## GaI3 adsorbate on the (101) surface of α-cristobalite SiO2 with a single silanol coverage of 4.9 per nm², molecular adsorption, coverage 0.61 nm⁻²
r²SCAN+rVV10 results
shortest Ga-O bond length between adsorbate and surface: 2.02 Å
shortest donor-H-to-acceptor distance in O-H···I hydrogen bonds from the surface: 2.71 Å
largest change in d(Ga–I) from the free to the adsorbed molecule: 0.088 Å